HSE06@PBE predicts that a (001)-oriented surface of diamond cubic silicon in Fd-3m, No. 227 (9.5-Å-thick slab passivated with hydrogen) has an ionisation energy of 5.47 eV.

DFT (PBE) gives a (11-20)-oriented surface of Pb<sub>3</sub>S<sub>2</sub>Se in P-3m1, No. 164 (4.2 Å thick film) an ionisation energy of 4.78 eV.